Computed values

LaN2 (C2/c) was studied in MACE-MPA-0 (machine-learned potential) (remark: without LO-TO splitting), where its highest Γ-point phonon frequency equals 1209 cm^-1.

The point defect Ni$_{Co}$ in Hf$_{3}$Co$_{2}$Zn$_{3}$ (P31m, No. 157) (1 in 6) was studied in PBEsol, where its substitution energy E$_{sub}$ equals -0.1 eV.